Calculations on the gas-phase protolysis HfF4 + HBr → HfBrF3 + HF with transition-state theory with Eckart tunneling on PW6B95-D3(BJ)//ωB97X-D3(BJ) (remark: the same calculation in ωB97M-V missed its lab check on rates) yield a log10(k∞/cm³ molecule⁻¹ s⁻¹) at 100 °C of -15.4, a log10(k∞/cm³ molecule⁻¹ s⁻¹) at 200 °C of -14.8, a log10(k∞/cm³ molecule⁻¹ s⁻¹) at 300 °C of -14.4 and a log10(k∞/cm³ molecule⁻¹ s⁻¹) at 400 °C of -14.1.